First-principles data

Q: What does r2SCAN+rVV10 give for C18H8N4Se2Te2 (space group P-1)?
A: The CIE L* is 45, the redness (a*) is 14, the b* coordinate in CIELAB colour space is 7 and the C*ab is 16.

Q: What does DFT-r2SCAN give for Zn6InGa6 (space group Immm)?
A: The CIE L* is 95, the redness (a*) is 0.00, the b* coordinate in CIELAB colour space is 0.00 and the C*ab is 0.00.

Q: What does r2SCAN+rVV10 give for SrAgBi2 (space group P4/nmm)?
A: The CIE L* is 66, the redness (a*) is 29, the b* coordinate in CIELAB colour space is 11 and the C*ab is 31.

Q: What does DFT-r2SCAN give for Ag2ZnSn (space group P4/mmm)?
A: The CIE L* is 91, the redness (a*) is -4, the b* coordinate in CIELAB colour space is 0.00 and the C*ab is 4.

Task: estimate the DFT-r2SCAN result for CaAuAl6 (space group P4/mmm).
Answer: CIE L* 80, redness (a*) -4, b* coordinate in CIELAB colour space -3 and C*ab 5

Q: What does DFT-r2SCAN give for ScRhIn2 (space group Cmcm)?
A: The CIE L* is 79, the redness (a*) is -1, the b* coordinate in CIELAB colour space is -1 and the C*ab is 1.

Q: What does DFT-r2SCAN give for Sr2Y2Sn2S (space group I4/mmm)?
A: The CIE L* is 70, the redness (a*) is 2, the b* coordinate in CIELAB colour space is -3 and the C*ab is 3.

Task: estimate the DFT-r2SCAN result for ScRuZn (space group I4mm).
Answer: CIE L* 73, redness (a*) 7, b* coordinate in CIELAB colour space -2 and C*ab 7

Q: What does DFT-r2SCAN give for YCu2Ge2 (space group P4/nmm)?
A: The CIE L* is 77, the redness (a*) is 1, the b* coordinate in CIELAB colour space is 0.00 and the C*ab is 1.

Task: estimate the DFT-r2SCAN result for LaRuSn3 (space group I4mm).
Answer: CIE L* 77, redness (a*) -1, b* coordinate in CIELAB colour space 6 and C*ab 6

Task: estimate the DFT-r2SCAN result for SrPd4Ga6 (space group P-6m2).
Answer: CIE L* 87, redness (a*) -2, b* coordinate in CIELAB colour space 10 and C*ab 11

Q: What does DFT-r2SCAN give for alpha-elemental tin?
A: The CIE L* is 71, the redness (a*) is 1, the b* coordinate in CIELAB colour space is -4 and the C*ab is 4.

Task: estimate the DFT-r2SCAN result for Y2FeCo3Si4 (space group P-4m2).
Answer: CIE L* 70, redness (a*) 6, b* coordinate in CIELAB colour space 2 and C*ab 6

Q: What does r2SCAN+rVV10 give for IrVSe4 (space group Cm)?
A: The CIE L* is 70, the redness (a*) is -1, the b* coordinate in CIELAB colour space is -3 and the C*ab is 3.

Task: estimate the DFT-r2SCAN result for Mn2NiAl (space group I-4m2).
Answer: CIE L* 76, redness (a*) 3, b* coordinate in CIELAB colour space -3 and C*ab 4

Q: What does DFT-r2SCAN give for CaNiCuAs2 (space group I-4m2)?
A: The CIE L* is 73, the redness (a*) is 1, the b* coordinate in CIELAB colour space is 9 and the C*ab is 9.